Calculated properties

TaMoO4 [I41md], (100) surface, 6.9 Å film by r²SCAN => mean nearest-neighbour (NN) spacing 1.919 Å, height difference between the highest and lowest nuclei in the film 6.884 Å, minimum interatomic distance 1.837 Å
orthorhombic Sn3InAu6 [Cmc21], (1 1 0) surface plane, 13.9 Å film by GGA-PBEsol => mean nearest-neighbour (NN) spacing 2.757 Å, height difference between the highest and lowest nuclei in the film 13.34 Å, minimum interatomic distance 2.693 Å
beta-platinic oxide, (1 0 0) surface plane, 8.9 Å film by r²SCAN => mean nearest-neighbour (NN) spacing 1.988 Å, height difference between the highest and lowest nuclei in the film 8.631 Å, minimum interatomic distance 1.969 Å
MnCoSn4, (100) film, about 10 Å thick, with Al for the outermost Sn by GGA-PBEsol => mean nearest-neighbour (NN) spacing 2.525 Å, geometric thickness (center to center of the outermost atoms) 7.861 Å, nearest-neighbor distance between a substituted site and the rest of the film 2.362 Å
rhombohedral Y4C2Te [R-3m], (11-20) surface plane, 9.2 Å film by r²SCAN => mean nearest-neighbour (NN) spacing 2.463 Å, height difference between the highest and lowest nuclei in the film 8.683 Å, minimum interatomic distance 2.272 Å
orthorhombic GaSc3O [Cmcm], (1 1 0) surface plane, 6.4 Å film by r²SCAN => mean nearest-neighbour (NN) spacing 2.266 Å, height difference between the highest and lowest nuclei in the film 5.346 Å, minimum interatomic distance 2.084 Å
LaPd6Te2 [I4mm], (100) surface, 8.2 Å film by r²SCAN => mean nearest-neighbour (NN) spacing 2.687 Å, height difference between the highest and lowest nuclei in the film 6.860 Å, minimum interatomic distance 2.566 Å
orthorhombic CoTiP [Pnma], (0 1 0) surface plane, 7.0 Å film by r²SCAN => mean nearest-neighbour (NN) spacing 2.287 Å, height difference between the highest and lowest nuclei in the film 5.525 Å, minimum interatomic distance 2.132 Å